Simulation summary

Crystal	System	Method	Remark	Result
amorphous SiO₂ slab carrying 4.1 F atoms per nm² of surface	etch step (*O)2SiF2 + HF(g) + HF(g) → (*O)SiF3 + *OH + HF(g) (HF breaking the Si-O back bond, with a second HF as the proton's relay), at the Si atom initially bonded to two F (1.56, 1.58 Å) and two O (1.60, 1.61 Å), 1.61 Å bond cleaved, 1.45 nm² surface cell	RPBE//r²SCAN+rVV10	r2SCAN+rVV10 missed its lab check on barriers; one patch of a glass that a learned potential made; one site of one small amorphous model; the surface is metastable, as it has a lower form	ΔE_TS vs. isolated reactants 0.73 eV; reverse activation barrier with respect to the adsorbed final state 1.03 eV
amorphous Al₂O₃ surface bearing 7.2 OH groups per nm²	reaction O-H* + AlMe2(OiPr) → O-AlMe(OiPr)* + CH4 (AlMe2(OiPr) = isopropoxodimethylaluminium) at a full inhibitor layer of acetylacetone (enol) (bound by Hacac + OH* → C5H7O2* + H2O; 3.6 per nm²), 1.11 nm² supercell	rev-vdW-DF2//r²SCAN+rVV10	not checked against measurements; one patch of a glass that a learned potential made; the slab has a lower form	saddle-point energy relative to the isolated reactants 0.13 eV; surface reaction barrier starting from the adsorbed state 1.56 eV; change in transition-state energy on inhibition, inhibited minus uninhibited, most favourable site on each surface 1.73 eV; reaction energy before product desorption, relative to the separated reactants -1.68 eV; ΔE_rxn (separated reactants → separated products) -1.67 eV
amorphous Si₃N₄, surface groups: 4.3 NH₂/nm² + 4.3 NH/nm²	reaction [C4H10O3Si]H* + HfCp(NMe2)3 → [C4H10O3Si]Hf(C5H5)(NMe2)2* + HNMe2 (HfCp(NMe2)3 = (cyclopentadienyl)tris(dimethylamido)hafnium) at a full inhibitor layer of butyltrihydroxysilane (bound by Si(nBu)(OH)3 + NH2* → SiC4H11O3* + NH3; 3.4 per nm²), 1.16 nm² supercell	optB88-vdW//r²SCAN+rVV10	not checked against measurements; an unconfirmed saddle; its edge-sharing tetrahedra may be unusually reactive; one patch of a glass that a learned potential made; the slab has a lower form	saddle-point energy relative to the isolated reactants -0.29 eV; surface reaction barrier starting from the adsorbed state 0.75 eV
bare Ru(0001)	reaction Ru(EtCp)2 → C14H17Ru* + H* (by C-H scission; Ru(EtCp)2 = bis(ethylcyclopentadienyl)ruthenium) at a full inhibitor layer of (dimethylamino)trimethylsilane (bound by SiMe3(NMe2) → SiC5H14N* + ½ H2; 1.9 per nm²), 1.57 nm² cell	optB88-vdW//r²SCAN+rVV10	not checked against measurements; the inhibitors move aside, over an unknown barrier; the top may be a constrained point on the way into the layer	saddle-point energy relative to the isolated reactants -0.46 eV; change in transition-state energy on inhibition, inhibited minus uninhibited, most favourable site on each surface 1.21 eV
bare W(110)	reaction Mo(NtBu)2(NMe2)2 → Mo(NtBu)2(NMe2)* + NMe2* (Mo(NtBu)2(NMe2)2 = bis(tert-butylimido)bis(dimethylamido)molybdenum) at a full inhibitor layer of acetylacetone (enol) (bound by Hacac → C5H7O2* + ½ H2; 2.7 per nm²), less one molecule per cell,, 1.48 nm² cell	optB88-vdW//r²SCAN+rVV10	not checked against measurements; its electronic state is in doubt	saddle-point energy relative to the isolated reactants 0.24 eV; surface reaction barrier starting from the adsorbed state 0.58 eV; change in transition-state energy on inhibition, inhibited minus uninhibited, most favourable site on each surface 5.03 eV